Compound; Case; Method; Remark; Segregation energy at the most stable site, relative to the most stable site in bulk Rh (negative = bound) [eV]
fcc Rh Σ9 (114)[11̄0] symmetrical tilt grain boundary containing Si; solute coverage of 0.82 nm⁻²; r²SCAN; this method missed its lab check; -0.41